formula; symmetry; method; E_mix (ref. Sr6ZrO8 and Ba6ZrO8, both Fm-3m) [meV per atom]
Ba5SrZrO8; Immm; HSE06 hybrid DFT; 11.04